Computed values

r2SCAN meta-GGA gives spinel Cr2ZnO4 (non-spin-polarized) (remark: doubtful: it includes the strain energy of another functional's geometry) an energy relative to the FM-initialized state of 2183 meV per Cr atom.
r2SCAN meta-GGA predicts that NbCrS4 (Cmmm, No. 65) (opposite spins on successive (001) layers) (remark: doubtful: it includes the strain energy of another functional's geometry) has an energy relative to the FM-initialized state of 45.91 meV per Cr atom.
TPSS predicts that CrInO3 (Pna21, No. 33) (non-spin-polarized) (remark: doubtful: it includes the strain energy of another functional's geometry) has an energy relative to the FM-initialized state of 1548 meV per Cr atom.
WC predicts that ordered K0.5Na0.5CrSe2 (C2/m, No. 12) (non-spin-polarized) (remark: doubtful: it includes the strain energy of another functional's geometry) has an energy relative to the FM-initialized state of 864.7 meV per Cr atom.